GGA-PBEsol gives Y$_{2}$NiCu in Amm2 a V/N of 20.0 Å³ per atom.